## Al3 As2 Ga1 Sb2 in Fmm2
HSE03 results
remark: doubtful: it includes the strain energy of another functional's geometry
energy of mixing from Al2SbAs and Ga2SbAs in the P-4m2 structure: 1.523 meV/atom

## Co2 Fe1 Ni1 in R3m
r²SCAN results
density of states within about 0.4 eV of the Fermi level: 0.843 states/eV per atom
spin polarisation near the Fermi level: -69.48 %
largest spin moment on one atom: 2.866 μB

## Ge1 O8 Si1 Ti2 in Immm
r²SCAN+D3(BJ)-ATM results
mean electronic relative permittivity: 5.263
long-wavelength refractive index (mean over directions): 2.294

## C1 N2 Nb3 (11-20) surface in P-6m2, t_film = 7.5 Å
GGA-PBE results
mean distance to the nearest neighbour: 2.140 Å
distance between the film's outermost nuclei: 5.804 Å
shortest distance between two atoms: 2.031 Å